Calculated properties

According to r²SCAN+rVV10, NaInGeSe4 in I-4 has a V/N of 27.5 Å3/atom.

According to DFT-r2SCAN, GdYCu2O4 in P-3m1 has a me* in the ab plane of 0.88 m_0 and a me* along c of 1.1 m_0.

According to DFT-r2SCAN, CN in Pnnm has an energy separation between the two highest valence bands of 1.48 eV.

According to DFT-r2SCAN, CoNi6Rh in P4/mmm has an interband ε2 averaged over 800–2500 nm of 40.

According to DFT-r2SCAN, Ca2Au2Pb in P4/mbm has a 3d-projected local density of states at the Fermi level per eV per calcium atom of 0.28, a 5d-projected local density of states at the Fermi level per eV per gold atom of 0.039, a 6s-projected local density of states at the Fermi level per eV per lead atom of 0.036 and a 6p-projected local density of states at the Fermi level per eV per lead atom of 0.56.

According to DFT-r2SCAN, NiRu2PtAl4 in R-3m has a V/N of 13.0 Å3/atom.

According to r²SCAN shifted to the HSE06 gap, KMn(CN)3 in P21/c has a RI at 589 nm (vibration direction 10° from a) of 2.32, an index of refraction along b at a wavelength of 589 nm of 2.35 and a 589 nm index of refraction with vibration direction nearly normal to (001) of 2.63.

According to DFT-r2SCAN, Sr5Zn4Al in P4/mmm has a real part of the relative permittivity at 633 nm of -6.9 and a dielectric loss factor ε″ at 633 nm wavelength of 13.